DFT results

With DFT-r2SCAN, we obtain for an O atom (bonded to 2 In, 1 Ga and 1 Zn; 3.45 Å from the defect) at an O vacancy (charge +2; the missing O was bonded to 2 In and 1 Zn; nearest metals In at 2.0 Å, In at 2.1 Å, Zn at 2.8 Å, Zn at 3.5 Å and Ga at 3.6 Å) in amorphous-phase InGaZnO<sub>4</sub> (remark: such values missed their lab check; a learned potential made the glass; includes a lasting rearrangement of the glass) a quadrupole coupling C_Q of ¹⁷O of 3.01 MHz and a field-gradient asymmetry η of 0.48. With RPBE//rev-vdW-DF2, we obtain for I atom transfer from adsorbed Al(C<sub>2</sub>H<sub>5</sub>)I to the Al-terminated Al<sub>3</sub>Ta(110) surface, leaving Al(C<sub>2</sub>H<sub>5</sub>)* (remark: this method puts whole depositions too far uphill) a reaction energy (each species adsorbed separately) of 0.22 eV. With rev-vdW-DF2, we obtain for MoCl<sub>5</sub>* + AlH<sub>3</sub>* → AlH<sub>3</sub>Cl* + MoCl<sub>4</sub>* on Mo(110) (remark: this method missed its lab check; only an estimate, as no saddle converged) an activation barrier from the separately adsorbed reactants of 0.51 eV. Calculations on gaseous Mo(PF3)5 (name: pentakis(trifluorophosphine)molybdenum) with ωB97M-V//ωB97X-D3(BJ) yield a Mo 4d share of the orbital emptied by vertical ionization of 77 %, a P 3p share of the orbital emptied by vertical ionization of 10 %, a F 2p share of the orbital emptied by vertical ionization of 8 %, a share of the orbital emptied by vertical ionization that lies outside the free atoms' occupied shells of 4 % and a root-mean-square radius of the orbital emptied by vertical ionization of 1.6 Å. Calculations on the recoil ejection of F from the surface of clean Si(100)-p(2×2) buckled-dimer surface after addition of 5.1 F atoms per nm² (kick along the outward normal to the F atom, which has 1 F-Si bond to the surface and is outermost, 1.18 nm² cell at 0 K) with DFT-r2SCAN yield a length of its F-Si bond to the surface (before the kick) of 1.61 Å and a Bader charge of the kicked F (before the kick) of -0.85 e. With transition-state theory on ωB97M-V//r2SCAN+rVV10, we obtain for the reaction [C4H9S]* + MoO2Cl2 → Cl* + [C4H9S]MoO2Cl at a full inhibitor layer of butanethiol (bound by BuSH + OH* → C4H9S* + H2O; 4.1 per nm²), less one molecule per cell, on amorphous WO3 with 4.1 OH per nm² (a model of tungsten's native oxide) (1.46 nm² cell, gas at 10 Pa) (remark: not checked against measurements; from a constrained structure, not a true saddle; in the adsorbed product the ligand only bridges to the surface; one patch of a glass that a learned potential made; other bonds change too; the separated products may be too high; with estimated vibrations) a log10 of the net rate per site in s⁻¹, ignoring competing reactions (250 °C) of -1.5, a log10 of the net rate per site in s⁻¹, ignoring competing reactions (400 °C) of -1.4 and a log10 of the net rate per site in s⁻¹, ignoring competing reactions (550 °C) of -1.2. With ωB97X-D3(BJ), we obtain for the gas-phase ligand exchange NbF5 + Al(C2H5)3 → Nb(C2H5)F4 + Al(C2H5)2F a Nb-C distance (new bond in the first product) of 2.12 Å, a Nb-C Mayer bond order (new bond in the first product) of 1.07, a Hirshfeld charge on the Nb in the first product of 1.04 e, a Al-F distance (new bond in the second product) of 1.67 Å, a Al-F Mayer bond order (new bond in the second product) of 1.06 and a Hirshfeld charge on the Al in the second product of 0.63 e. With DFT-r2SCAN, we obtain for an O atom (bonded to 3 Ga; 3.25 Å from the defect) at an O vacancy holding two H (charge +2; as one H on metal and a hydroxyl; the missing O was bonded to 2 Ga and 2 Zn; nearest metals Ga at 1.8 Å, Zn at 2.2 Å, Ga at 2.3 Å, Zn at 2.5 Å and Ga at 3.2 Å) in a-GaZnO (Ga:Zn = 5:1) (remark: not checked against measurements; a learned potential made the glass; without the cell's charged background, about 0.2 eV higher per unit of positive charge; with the core hole its sign may differ) an initial-state O 1s binding-energy shift (relative to its element's mean in the defect-free film) of 0.14 eV and an initial-state O 1s binding-energy shift (relative to the same atom without the defect) of 0.37 eV.